First-principles data

crystal	symmetry	theory	result	observed
ordered Mg$_{0.5}$Cd$_{0.5}$Te	R3m, rhombohedral	r2SCAN shifted to the HSE06 gap + SOC	ordinary refractive index at 589 nm 2.78; real part of the refractive index for E ∥ c at 589 nm 2.73	-
palladium selenide (Pd$_2$Se$_3$)	Cmcm, orthorhombic	r2SCAN+rVV10 shifted to the HSE06 gap	refractive index along the a axis at 589 nm 3.80; RI at 589 nm (along b) 3.38; real part of the refractive index for E ∥ c at 589 nm 5.21	-
barium titanium oxide (BaTiO$_3$)	C2/m, monoclinic	r2SCAN shifted to the HSE06 gap	RI at 589 nm (along b) 1.92; principal refractive index at 589 nm (axis inclined 39° to c) 1.93; n(589 nm) at 15° from the a axis 2.04	BaTiO3 (tetragonal, P4mm): refractive index = 2.437 (at 546 nm, in the basal plane, 298 K)
Tl2SiSeS2	P-1	r2SCAN+rVV10 shifted to the HSE06 gap	RI at 589 nm (vibration direction 27° from b) 2.77; n(589 nm) at 4° from the a axis 2.85; principal refractive index at 589 nm (axis inclined 28° to c) 2.99	-
lithium platinum ruthenium oxide (Li$_4$PtRuO$_6$)	C2, monoclinic	r2SCAN shifted to the HSE06 gap	refractive index along c* at a wavelength of 589 nm 2.24; refractive index along the a axis at 589 nm 2.41; RI at 589 nm (along b) 2.88	-
BiScIrO6	P-31c	r2SCAN shifted to the HSE06 gap	ordinary refractive index at 589 nm 2.21; real part of the refractive index for E ∥ c at 589 nm 2.26	-
sodium zirconium oxide (Na$_4$Zr$_5$O$_{12}$)	P$\bar{3}$m1, trigonal	r2SCAN shifted to the HSE06 gap	ordinary refractive index at 589 nm 1.90; real part of the refractive index for E ∥ c at 589 nm 1.92	-
Co2(CO3)Cl2	P21/m	r2SCAN+U+rVV10 shifted to the HSE06 gap	RI at 589 nm (along b) 1.85; index of refraction at 589 nm almost perpendicular to the ab-plane 1.90; n(589 nm) at 7° from the a axis 1.91	-